First-principles data

PET-OMAD-S (machine-learned potential) gives Be<sub>4</sub>TeO<sub>7</sub> (space group No. 216) (-1% equibiaxial strain in (111)) an elastic strain energy of 2.320 meV atom⁻¹ and a mean in-plane normal stress in the tension-positive convention of -4.069 GPa.

GGA-PBE predicts that rhodium monosilicide (space group No. 14) (-2.25% equibiaxial strain in (001)) (remark: doubtful) has an elastic strain energy of 16.06 meV atom⁻¹.

CHGNet 0.3.0 (machine-learned potential) predicts that marcasite-type RuP2 (space group Pnnm) (+3% biaxial strain in the (100) plane) (remark: doubtful: it relaxed to a cell whose proportions differ from the given one's by over 8%) has an elastic strain energy of 3.234 meV atom⁻¹ and a mean in-plane normal stress in the tension-positive convention of 1.131 GPa.

GGA-PBEsol gives LiMg14SbO16 (space group P4/mmm) (+1.5% biaxial strain in the (110) plane) an elastic strain energy of 4.280 meV atom⁻¹ and a mean in-plane normal stress in the tension-positive convention of 4.884 GPa.

PET-OMAD-S+D3(BJ) (machine-learned potential) predicts that ordered WS<sub>1.5</sub>Se<sub>0.5</sub> (space group No. 156) (uniaxially strained by +2% along [11-20]) has an elastic strain energy of 4.617 meV atom⁻¹ and a uniaxial stress σ (positive in tension) of 4.387 GPa.

GGA-PBE predicts that ScNbN<sub>2</sub>O (space group No. 65) (uniaxially strained by -1% along [010]) has an elastic strain energy of 0.815 meV atom⁻¹ and a uniaxial stress σ (positive in tension) of -1.483 GPa.

GGA-PBEsol gives barium boride (space group No. 221) (-2.4% equibiaxial strain in (110)) an elastic strain energy of 15.28 meV atom⁻¹ and a mean in-plane normal stress in the tension-positive convention of -9.626 GPa.

PET-OMat-S (machine-learned potential) predicts that an ultrathin sheet of NbW<sub>2</sub>S<sub>5</sub>Se (uniaxial Δa/a<sub>0</sub> = -3%, with a the shortest lattice vector) has an elastic strain energy of 10.03 meV atom⁻¹ and a uniaxial stress (tension positive) of -3.558 N/m.

LDA predicts that ordered Sn<sub>0.5</sub>Ge<sub>0.5</sub>Se (space group No. 166) (under biaxial strain of +2.4% in the (0001) plane, other dimensions fixed) has an elastic strain energy of 11.65 meV atom⁻¹ and a mean in-plane normal stress in the tension-positive convention of 3.174 GPa.

GFN1-xTB (tight binding) gives ordered Ga<sub>0.75</sub>Al<sub>0.25</sub>P<sub>0.75</sub>Sb<sub>0.25</sub> (space group No. 156) (under biaxial strain of +3% in the (10-10) plane, other dimensions fixed) an elastic strain energy of 19.82 meV atom⁻¹ and a mean in-plane normal stress in the tension-positive convention of 4.244 GPa.

LDA gives CsCl-type argentous fluoride (-2% equibiaxial strain in (001)) an elastic strain energy of 4.133 meV atom⁻¹ and a mean in-plane normal stress in the tension-positive convention of -2.730 GPa.

MACE-MPA-0 (machine-learned potential) gives magnesium metasilicate (space group No. 12) (-1% equibiaxial strain in (001)) an elastic strain energy of 1.505 meV atom⁻¹ and a mean in-plane normal stress in the tension-positive convention of -2.650 GPa.